Calculated properties

We ran RPBE on rescaled r²SCAN geometries on a free-standing 0.7 nm thick (10-10) film of Ru (P63/mmc) (6 atomic layers, both faces Ru-terminated and cut 0.78 Å above the next layer, with 8.7 F atoms/nm² adsorbed in an ordered layer on the top face) (remark: not checked against measurements) and found that its [E(slab + n F) − E(slab) − (n/2) E(F₂)]/n without ZPE is -2.78 eV.
We ran r²SCAN+rVV10 on the reaction BuSH → SBu* + H* (by S-H scission, opening one of the surface's Si-O bonds; BuSH = butanethiol) on dehydrated amorphous SiO₂ with 1.4 free OH groups per nm² and strained, exposed Si atoms (1.45 nm² of surface per supercell) (remark: this method missed its lab check on barriers; one patch of a glass that a learned potential made; the slab has a lower form) and found that its activation barrier relative to the adsorbed state is 0.49 eV and its transition-state energy relative to the separated reactants is -0.72 eV.